DFT results

The reaction Hf(NMe2)4 → C8H23HfN4* + H* (by C-H scission; Hf(NMe2)4 = tetrakis(dimethylamido)hafnium) at a full inhibitor layer of trimethoxy(propyl)silane (bound by Si(nPr)(OMe)3 → SiC6H15O3* + ½ H2; 1.9 per nm²), less one molecule per cell, on Ru (0001), bare (slab cell with a surface area of 1.57 nm²) was studied in rev-vdW-DF2//r²SCAN+rVV10 (remark: not checked against measurements), where its reaction energy (from the separated reactants to the adsorbed products) equals -1.93 eV.
the surface step Mo(OH)Cl4* + H* → MoCl4* + H2O* on the (111) face of molybdenum was studied in RPBE//rev-vdW-DF2 (remark: this method puts whole depositions too far uphill), where its reaction energy (each species adsorbed separately) equals 0.87 eV.